DFT results

crystal & space group & method & shear modulus (VRH average) [GPa] & Young's modulus (Voigt–Reuss–Hill average) [GPa] & second-order elastic constant C11 [GPa] & second-order elastic constant C12 [GPa] & second-order elastic constant C13 [GPa] & second-order elastic constant C33 [GPa] \\
\hline
TiCuAl & P3m1 & PET-OMAD-S (machine-learned potential) & 32.72 & 89.38 & 167.9 & 82.39 & 70.20 & 221.1 \\